When the electron-impact fragmentation of GeCl2(NH3) gas into the cation GeCl(NH3)⁺ and the atomic anion Cl⁻ is calculated with B2GP-PLYP-D3(BJ)//ωB97X-D3(BJ) (remark: not checked against measurements), the thermochemical threshold energy at 0 K is 6.87 eV.
When the gas-phase electron-impact dissociative ionization e + S(O)H → SO⁺ + H + 2e is calculated with B2GP-PLYP-D3(BJ)//ωB97X-D3(BJ) (remark: not checked against measurements), the thermochemical threshold energy at 0 K is 12.65 eV.
We ran CCSD(T)//ωB97X-D3(BJ) on the gas-phase dissociative electron attachment e⁻ + SiH2(NMe2) → SiH2⁻ + NMe2 (remark: not checked against measurements) and found that its thermochemical threshold energy at 0 K is 1.91 eV.
When the EI fragmentation P(SiH3)2 + e⁻ → [SiH3]⁺ + P(SiH3) + 2e⁻ (gas phase) is calculated with ωB97M-V//ωB97X-D3(BJ) (remark: not checked against measurements), the thermochemical threshold energy at 0 K is 10.93 eV.
When the gas-phase dissociative ionization e⁻ + IrBr4 → IrBr3 + Br⁺ + 2 e⁻ is calculated with PBE0-D3(BJ)//ωB97X-D3(BJ) (remark: not checked against measurements; a ground state's spin is unsure), the thermochemical threshold energy at 0 K is 13.68 eV.
When the gas-phase electron-impact dissociative ionization e + MoFCl → MoCl⁺ + F + 2e is calculated with B2GP-PLYP-D3(BJ)//ωB97X-D3(BJ) (remark: not checked against measurements), the thermochemical threshold energy at 0 K is 13.13 eV.
We ran CCSD(T)//ωB97X-D3(BJ) on the gas-phase ion-pair formation e⁻ + SeH(OtBu) → Se(OtBu)⁺ + H⁻ + e⁻ (remark: not checked against measurements) and found that its thermochemical threshold energy at 0 K is 10.47 eV.
We ran B2GP-PLYP-D3(BJ)//ωB97X-D3(BJ) on the electron-impact fragmentation of WSCl gas into the cation WCl⁺ and the atomic anion S⁻ (remark: not checked against measurements) and found that its thermochemical threshold energy at 0 K is 11.56 eV.
We ran PBE0-D3(BJ)//ωB97X-D3(BJ) on the gas-phase ion-pair formation e⁻ + SnFI → SnI⁺ + F⁻ + e⁻ (remark: not checked against measurements) and found that its thermochemical threshold energy at 0 K is 8.63 eV.
We ran B2GP-PLYP-D3(BJ)//ωB97X-D3(BJ) on the electron-impact fragmentation of AlBrI gas into the cation AlBr⁺ and the atomic anion I⁻ (remark: not checked against measurements) and found that its thermochemical threshold energy at 0 K is 7.68 eV.
We ran PBE0-D3(BJ)//ωB97X-D3(BJ) on the gas-phase ion-pair formation e⁻ + BCpCl2 → BCl2⁺ + Cp⁻ + e⁻ (remark: not checked against measurements) and found that its thermochemical threshold energy at 0 K is 9.23 eV.
When the gas-phase ion-pair formation e⁻ + GeCl2(OH)2 → GeCl2(OH)⁺ + OH⁻ + e⁻ is calculated with ωB97M-V//ωB97X-D3(BJ) (remark: not checked against measurements), the thermochemical threshold energy at 0 K is 10.74 eV.
When dissociative electron ionisation of an isolated SeH(CF3) molecule into SeH⁺, neutral CF3 and 2 outgoing electrons is calculated with ωB97M-V//ωB97X-D3(BJ) (remark: not checked against measurements), the thermochemical threshold energy at 0 K is 12.51 eV.
We ran CCSD(T)//ωB97X-D3(BJ) on the gas-phase electron-impact dissociative ionization e + GeH(OH) → Ge(OH)⁺ + H + 2e (remark: not checked against measurements) and found that its thermochemical threshold energy at 0 K is 9.76 eV.
We ran CCSD(T)//ωB97X-D3(BJ) on the gas-phase dissociative electron attachment e⁻ + HfCl3(NMe2) → HfCl3⁻ + NMe2 (remark: not checked against measurements) and found that its thermochemical threshold energy at 0 K is 2.83 eV.
When the gas-phase dissociative electron attachment e⁻ + Ru(dmbd)(CO)3 → Ru(CO)3⁻ + dmbd (dmbd: 2,3-dimethylbutadiene) is calculated with PBE0-D3(BJ)//ωB97X-D3(BJ) (remark: not checked against measurements), the thermochemical threshold energy at 0 K is 1.04 eV.
When the gas-phase ion-pair formation e⁻ + TaCl4(acac) → TaCl4⁺ + acac⁻ + e⁻ (acac: acetylacetonato) is calculated with PBE0-D3(BJ)//ωB97X-D3(BJ) (remark: not checked against measurements), the thermochemical threshold energy at 0 K is 8.71 eV.
When the electron-impact fragmentation of GeBr3I gas into the cation GeBr2I⁺ and the atomic anion Br⁻ is calculated with ωB97M-V//ωB97X-D3(BJ) (remark: not checked against measurements), the thermochemical threshold energy at 0 K is 7.65 eV.
When the gas-phase dissociative ionization e⁻ + Mo(O)Et → MoEt⁺ (rearranged) + O + 2 e⁻ is calculated with B2GP-PLYP-D3(BJ)//ωB97X-D3(BJ) (remark: not checked against measurements), the thermochemical threshold energy at 0 K is 12.87 eV.
We ran B2GP-PLYP-D3(BJ)//ωB97X-D3(BJ) on dissociative electron ionisation of an isolated Ru(CO)4(PH3) molecule into Ru(CO)3(PH3)⁺, neutral CO and 2 outgoing electrons (remark: not checked against measurements) and found that its thermochemical threshold energy at 0 K is 8.73 eV.
When the gas-phase dissociative ionization e⁻ + MoI3 → MoI2 + I⁺ + 2 e⁻ is calculated with PBE0-D3(BJ)//ωB97X-D3(BJ) (remark: not checked against measurements; includes a large, rough spin-orbit shift), the thermochemical threshold energy at 0 K is 12.97 eV.
We ran CCSD(T)//ωB97X-D3(BJ) on the gas-phase dissociative ionization e⁻ + PdOCl → PdCl⁺ + O + 2 e⁻ (remark: not checked against measurements) and found that its thermochemical threshold energy at 0 K is 12.35 eV.
When the gas-phase ion-pair formation e⁻ + MoCp(OH) → MoCp⁺ + OH⁻ + e⁻ is calculated with CCSD(T)//ωB97X-D3(BJ) (remark: not checked against measurements; some of this molecule's thresholds have a large triples correction), the thermochemical threshold energy at 0 K is 9.47 eV.
When the gas-phase dissociative electron attachment e⁻ + SiCpH → SiCp + H⁻ is calculated with PBE0-D3(BJ)//ωB97X-D3(BJ) (remark: not checked against measurements), the thermochemical threshold energy at 0 K is 2.36 eV.